Simulation summary

formula	case	theory	remark	result
GaSb (space group F-43m) doped with 2.7×10²⁰ cm⁻³ Ge occupying 1.56% of the Sb sublattice	neutral dopant repeated periodically, cell clamped at the dopant-free r2SCAN+rVV10 lattice, SO coupling ignored	r²SCAN	not checked against measurements	valence-band shift ΔE_v relative to the undoped crystal, aligned at the host cores 0.031 eV; Bloch character retained by the valence band edge 99 %; VBM weight on Ge 1.3 %; change in CBM energy due to doping, with the host atom cores as reference 0.012 eV; Bloch spectral weight of the CB edge 100 %; germanium character of the conduction band edge 0.8 %
In-Ga-Zn oxide (amorphous, 3:1:1 metal atomic ratio)	Zn atom (neighbours O at 1.98, 2.02 and 2.05 Å; H at 1.63 Å; nearest metal Ga at 2.90 Å; 1.63 Å from the defect) at interstitial H (charge -1; as H on metal; nearest metals Zn at 1.6 Å, Ga at 1.8 Å, In at 3.1 Å, In at 3.3 Å and In at 3.3 Å)	LAK ΔSCF on r2SCAN geometries	not checked against measurements; a learned potential made the glass; usually not the lowest form at this charge; without the cell's charged background, about 0.2 eV higher per unit of positive charge	E_B(Zn 2p) − ⟨E_B(Zn 2p, defect-free film)⟩ 0.01 eV